DFT results

MoCu2CaBa2O8 (P4/mmm) by r2SCAN+U => quadrupole coupling size (Ca) 1.04 MHz, highest NQR line (Ca) 0.222 MHz, field gradient Vzz (Cu) -6.64 ×10²¹ V/m², field gradient's asymmetry (Cu) 0.00, quadrupole coupling size (Cu) 35.3 MHz, highest NQR line (Cu) 17.7 MHz
Mg3Si9B36C (R3m) by DFT (r2SCAN) => shear modulus 128 GPa, Young's modulus 306 GPa, Poisson ratio 0.20, density 2.51 g/cm³, hydrostatic bulk modulus 168 GPa, universal anisotropy index 0.27
Sm2Mn3Sb4S12 (P-1) by r2SCAN shifted to the HSE06 gap => refractive index at long wavelengths 3.03, electronic permittivity 9.17, refractive index at 589 nm 3.55, birefringence at long wavelengths 0.258, birefringence at 589 nm 0.393, onset of direct absorption at 1 per μm 2.07 eV
MnGe3I8 (R-3m) by r2SCAN+U+rVV10 => mean field temperature 2.8 K, Curie Weiss temperature -8.2 K